Calculated properties

Formula  Space group  System  Theory  Remark  Result
N2H4 on Rh(211)  -  -  rev-vdW-DF2  -  closest N(ads)–Rh(surf) contact 2.15 Å; maximum N-H bond length within the adsorbate 1.04 Å; d(N–N) in the adsorbate 1.46 Å
(0001) face of beta-Si3N4 carrying 6.0 NH2 sites and 6.0 NH sites per nm²  -  band of the antisymmetric N-H stretch of weakly hydrogen-bonded NH2 bonded to Si (3 modes per cell) at the reacting site before the step N-H* + Si(nPr)Cl3 → N-Si(nPr)Cl2* + HCl, 1.5 nm² per periodic cell  GGA-PBEsol  such values missed their lab check in r2SCAN+rVV10  intensity-weighted harmonic frequency ΣI_iω_i/ΣI_i 3509 cm⁻¹
Si(110), with one H on each top Si atom  -  etch step (*Si)SiF3 + HF(g) + HF(g) → *SiH + HF(g) + SiF4(g) (HF breaking the last Si-Si back bond, with a second HF as the proton's relay; once the site has reacted with 2 HF), 1.25 nm² cell  rev-vdW-DF2//r2SCAN+rVV10  not checked against measurements  co-adsorption energy of the two reactant molecules (negative if bound) -0.59 eV
SH⁻ formation from gaseous CF3SH by electron-induced ion-pair dissociation, leaving CF3⁺  -  parent molecule: trifluoromethanethiol  ωB97M-V//ωB97X-D3(BJ)  not checked against measurements  thermodynamic energy threshold E_thr at 0 K 10.00 eV
amorphous mixed oxide of indium, gallium and zinc in the atomic proportions 1:4:1  -  In atom (with a share of the trapped electrons; neighbours O at 2.08, 2.16, 2.35 and 2.42 Å; nearest metal Ga at 2.67 Å; 1.68 Å from the defect) at an O vacancy (charge 0; the missing O was bonded to 1 In and 1 Ga; nearest metals Ga at 1.6 Å, In at 1.7 Å, Ga at 2.8 Å, Zn at 3.0 Å and Ga at 3.7 Å)  r2SCAN meta-GGA  not checked against measurements; a learned potential made the glass; with the core hole its sign may differ  In 1s binding energy shift in the initial-state approximation, relative to the In mean in the pristine film 0.16 eV; In 1s BE shift (initial state only, same atom, defective minus pristine) 0.47 eV
NaCl  Fm-3m  cleavage on the (211) plane  r2SCAN meta-GGA  this method missed its lab check; leaves out plastic flow and lattice trapping  minimum Griffith mode-I fracture toughness over crack-front directions 0.203 MPa m^0.5; highest mode-I Griffith critical stress intensity KG among all crack-front directions 0.207 MPa m^0.5
bare ruthenium(0001)  -  reaction Ru(dmbd)(CO)3 → Ru(dmbd)(CO)2* + CO* (Ru(dmbd)(CO)3 = tricarbonyl(2,3-dimethylbutadiene)ruthenium) at a full inhibitor layer of butylphosphonic acid (bound by BuPO3H2 → PC4H10O3* + ½ H2; 5.7 per nm²), supercell area 1.57 nm², p_gas = 10 Pa  transition-state theory on rev-vdW-DF2//r2SCAN+rVV10  not checked against measurements; a surface atom is drawn up, over an unknown barrier; from a constrained structure, not a true saddle; includes a rearrangement of the surface; other bonds change too; the final products' energy is unknown; the reference layer relaxed to a lower form; the top may be a constrained point on the way into the layer; with estimated vibrations  log10 of the net rate per site in s⁻¹ at 150 °C, ignoring competing reactions -68.6; log10 of the net rate per site in s⁻¹ at 250 °C, ignoring competing reactions -56.0; log10 of the net rate per site in s⁻¹ at 350 °C, ignoring competing reactions -47.5
cubic Al  Fm-3m  [011]-oriented step edge on the (100) face, Al atom coordinated by 7 atoms within 3.41 Å, non-reconstructed (7 -1 1) vicinal with single-height steps separating terraces of width 9.9 Å  GGA-PBEsol  -  displacement Δz from the ideal bulk site along the outward normal of the vicinal surface -0.08 Å; average change from bulk in the lengths of bonds to neighboring atoms -0.9 %
C-doped Rh(111)/bcc Ta(110) coincidence interface  -  area per solute 0.75 nm², surface cell ratio 6:5, relative rotation 19.5°, residual Ta strain -0.4% / -2.4%  r2SCAN meta-GGA  this method missed its lab check; an idealized interface, with no sites tried inside the Ta; the host has moments that may be an artifact; the conductor would break within itself first  ΔW_sep per solute atom (Rice-Wang), solute on the Rh fracture surface, negative for embrittlement 0.22 eV; areal change in interface separation energy caused by the solute, solute left on the Rh surface 0.05 J/m2
3C-SiC  F-43m  Fe on Si's site, charge -1, 5 unpaired electrons, no free-carrier scattering, 1e20 defects/cm³  PBEsol (partly with r2SCAN force constants) + T-matrix and Boltzmann transport  the same calculation in r2SCAN missed its lab check on dopants that give free carriers; leaves out scattering by the defect's spin or reorientation  mode-averaged phonon scattering rate at 2 THz due solely to defect-induced mass disorder 0.081 ns⁻¹; mode-averaged phonon scattering rate at 3 THz due solely to defect-induced mass disorder 0.50 ns⁻¹; mode-averaged phonon scattering rate at 4 THz due solely to defect-induced mass disorder 2.1 ns⁻¹; mode-averaged phonon scattering rate at 6 THz due solely to defect-induced mass disorder 30 ns⁻¹; mode-averaged phonon scattering rate at 8 THz due solely to defect-induced mass disorder 83 ns⁻¹; mode-averaged phonon scattering rate at 12 THz due solely to defect-induced mass disorder 37 ns⁻¹
InGaZnO4  P2/m  Sn on In's site next to a vacancy of In, with its cations ordered, in its lowest form at each charge  HSE06 hybrid DFT  the supercell may bias an open shell's anisotropy; not checked against measurements  shift of the defect formation energy on -1.5% hydrostatic volume change, q = -1, Fermi level pinned at the valence band maximum -11 meV; shift of the defect formation energy on +1.5% hydrostatic volume change, q = -1, Fermi level pinned at the valence band maximum 0 meV; formation energy at -2% (001) biaxial strain relative to the unstrained crystal, charge state -1, Fermi level at the valence band maximum -185 meV; formation energy at +2% (001) biaxial strain relative to the unstrained crystal, charge state -1, Fermi level at the valence band maximum 68 meV; ΔE^f (q = -1, EF = Ev, σ ∥ [100], ε = -1%) -32 meV; ΔE^f (q = -1, EF = Ev, σ ∥ [100], ε = +1%) 23 meV
the reaction Ti(N(CH3)2)2* → Ti(CH3NCH2)(N(CH3)2)* + H* on Si-terminated C49-TiSi2(021) (axes a < c < b)  -  -  rev-vdW-DF2  this method missed its lab check; the barrier may be too low, as DFT didn't follow the whole path  ETS − EIS, with the adsorbed reactant as initial state 0.84 eV
isolated Ru atom on TiN(111) capped with a complete layer of F on the lattice sites of the next N layer  -  -  rev-vdW-DF2  the same calculation in r2SCAN+rVV10 missed its lab check on barriers; an idealized termination  minimum activation energy for surface diffusion by hopping 1.093 eV
gas-phase dissociative electron attachment e⁻ + AlMe3(thf) → AlMe2(thf) + CH3⁻  -  thf: tetrahydrofuran  B2GP-PLYP-D3(BJ)//ωB97X-D3(BJ)  not checked against measurements  thermodynamic energy threshold E_thr at 0 K 3.67 eV
SiI3CH3 adsorbed on Cu(111)  -  -  rev-vdW-DF2  this method missed its lab check  E_ads (negative if bound) -0.86 eV; ΔE_form (ref. CH4(g), SiH4(g), HI(g), H2(g)) -2.81 eV
gaseous MoCp2Me  -  name: bis(cyclopentadienyl)(methyl)molybdenum  ωB97M-V without VV10//ωB97X-D3(BJ)  not checked against measurements  electronic contribution to the mean static polarizability 22.5 Å3